Computed values

## Fe3Co4Ni5 (Pmm2)
DFT (PBEsol) results
density of states within about 0.4 eV of the Fermi level: 0.887 states/eV per atom
spin polarisation near the Fermi level: -45.06 %
largest spin moment on one atom: 2.739 μB

## Mn4Ni3Pd intermetallic (Im-3m, #229), +3% biaxial strain in the (111) plane
DFT (PBE) results
density of states within about 0.4 eV of the Fermi level: 0.771 states/eV per atom
largest spin moment on one atom: 3.363 μB